Q: What does DFT-r2SCAN give for sulfur at a Σ = 27 (115)[1-10] symmetrical tilt boundary in an fcc copper bicrystal (substitutional at a Cu site 0.3 Å from the GB plane, one solute per 1.00 nm²) (remark: this method missed its lab check)?
A: The segregation energy from a substitutional site in bulk Cu (negative if bound) is -0.31 eV.

Task: estimate the PBEsol ΔSCF on r2SCAN+rVV10 geometries result for an O atom (bonded to H and C, and to Ti of the surface) of intact adsorbed acetic acid on bare (001) surface of C54-TiSi2 (at a coverage of 0.64/nm²) (remark: not checked against measurements; the thin slab distorts; the surface is metastable, as it has a lower form).
Answer: core-level O 1s binding-energy shift (relative to O bonded to H and C in gaseous AcOH, after adding the adsorbate-free surface's work function) -2.42 eV

Q: What does r2SCAN+rVV10 give for two layers of pseudomorphic Pt on Ir(111) (remark: the added element's arrangement is assumed)?
A: The d-band centre of top-layer Pt relative to the Fermi level is -2.44 eV.

Q: What does rev-vdW-DF2 give for the formation of Ta(CH3O)N* and CH3OH* from Ta(CH3O)2N* and H* on the nitrogen-terminated (10-11) facet of ε-TaN (remark: this method missed its lab check; the saddle is only one stage's, and another may be higher; DFT didn't follow the whole path)?
A: The activation barrier from the separately adsorbed reactants is 2.44 eV.

Task: estimate the r2SCAN+rVV10 result for the hydroxylated (111) surface of bixbyite In2O3 with 3.4 bridging OH groups per nm², following adsorption of 2.3 HCl per nm² (lateral cell area of 1.78 nm²) (remark: a rebuilt layer, which a real surface needn't reach).
Answer: mean Bader charge before the modification (surface O bonded to 1 H of the added atoms) -1.26 e, mean Bader charge after the modification (surface O bonded to 1 H of the added atoms) -1.25 e, mean length of the intact back bonds to In before the modification (surface O bonded to 1 H of the added atoms) 2.171 Å and mean length of the intact back bonds to In after the modification (surface O bonded to 1 H of the added atoms) 2.285 Å

Q: What does r2SCAN+rVV10 give for zb-AlN:Zn,Ta with Zn on 33.3% and Ta on 16.7% of cation sites (fully relaxed Al24Zn16Ta8N48 supercell, one special quasi-random structure)?
A: The volume per cation site is 22.98 Å³.

Q: What does HSE06 on r2SCAN+rVV10 geometries give for the antipolar Pbca polymorph of HfO2 co-substituted with lanthanum (6.25% of metal sites) and gadolinium (6.25% of metal sites) and compensated by oxygen vacancies (3.12% of oxygen sites) (fully relaxed Hf28La2Gd2O62 supercell, one special quasi-random structure) (remark: not checked against measurements; 4f levels left out)?
A: The theoretical band gap (counting any defect levels) is 5.88 eV.

Q: What does r2SCAN+rVV10 give for zinc-blende-type GaN alloyed with B at a cation fraction of 2.08% (fully relaxed Ga47BN48 supercell, one special quasi-random structure)?
A: The volume per cation site is 22.34 Å³.

Task: estimate the ωB97X-D3(BJ) result for gaseous CH3SiH2SiH3.
Answer: dipole moment 0.92 D

Task: estimate the rev-vdW-DF2//r2SCAN+rVV10 result for the reaction SiH2Cl2(g) → SiH2Cl* + Cl* (dissociative adsorption) at the two atoms of one dimer (bare Si and bare Si) on (001)-(2×1) surface of Si0.25Ge0.75, hydrogen-terminated away from the reaction site (2.51 nm² slab cell) (remark: r2SCAN+rVV10 missed its lab check on barriers; one random arrangement of the alloy).
Answer: activation barrier (from the adsorbed state) 0.15 eV, transition-state energy (relative to the separated reactants) -0.25 eV, reverse barrier 1.88 eV and overall barrier (largest rise from any state to a later one) 0.15 eV

Q: What does ωB97M-V/SMD//B3LYP-D4 give for the second intermediate in the aqueous oxidation of the Si-Si bond of Si(OH)3-SiH3 (a cluster model of silicon) by H2O2 (2 further explicit waters, etchant at 1 mol/L, multistep oxidation; at this point: adduct)?
A: The Si-Si Wiberg bond order (bond to the leaving group) is 0.88, the intrinsic atomic orbital charge on the central Si is 1.50 e and the intrinsic atomic orbital charge on the leaving Si is 0.31 e.

Q: What does scalar-relativistic r2SCAN give for an isolated neutral F–K atom pair (lowest electronic state identified)?
A: The highest occupied orbital energy (1.5 Å apart) is -4.76 eV, the highest occupied orbital energy (1.6 Å apart) is -5.17 eV and the highest occupied orbital energy (1.8 Å apart) is -5.44 eV.